First-principles data

Compound	System	Theory	Average Bader charge per Hf atom [e]	Average Bader charge per Zr atom [e]	Average Bader charge per O atom [e]
substoichiometric antipolar Pbca Hf0.5Zr0.5O2 missing 1.56% of its oxygen atoms, with the vacancies uncompensated	coherent with the (111) plane of the polar phase at -2% biaxial strain, in its own most stable orientation, one SQS supercell (Hf16Zr16O63)	r²SCAN+rVV10	2.73	2.61	-1.35